Computed values

WO3 [Pm-3m] (+1% biaxial strain in the (110) plane) was studied in PBE, where its calculated Eg (direct) equals 1.641 eV. Experiment gives unstrained WO3 (P21/c) a smallest direct gap of 3.5 eV (direct optical gap, photoelectrochemical).

Within r²SCAN+rVV10, MoReS4 [P-6m2] is found to have a DOS within ~0.2 eV of EF of 0.544 states/eV per atom.